DFT results

Task: estimate the r2SCAN+U result for lithium tetrafluoronickelate(II) (P4122).
Answer: calculated smallest direct band-gap energy Eg,dir 5.30 eV

Q: What does r²SCAN give for nickel rhodium phosphide (Ni2RhP) (I-4)?
A: The density is 8.88 g/cc, the energy relative to the most stable decomposition products is 112 meV per atom, the atomization energy per atom is 4.96 eV atom⁻¹ and the total density of states (TDOS) at EF is 0.70 per eV per atom.

Task: estimate the diffusion Monte Carlo on cohesion (with LDA's fixed nodes, against r2SCAN) result for Cs2SiS3 (C2/m).
Answer: ΔE_coh (DMC − DFT) 0.05 eV atom⁻¹

Task: estimate the r²SCAN result for the (112) surface of CaNiIn5 (P4/mmm) (no spin).
Answer: WF 3.85 eV

Q: What does r2SCAN+U give for perovskite MnVO3 (Pnma)?
A: The total magnetic moment per atom is 0.00 Bohr magnetons per atom.

Task: estimate the r²SCAN result for vanadium iron silicide (VFe3Si2) (P-3m1).
Answer: calculated bandgap 0.00 eV

Task: estimate the r2SCAN+rVV10 result for BaAs2P (C2/m).
Answer: density 4.95 g/cc, energy relative to the most stable decomposition products 11 meV per atom and atomization energy per atom 3.78 eV atom⁻¹

Q: What does HSE06 give for orthorhombic Y2TiO5 (Pnma)?
A: The cell volume per atom is 13.3 Å3/atom.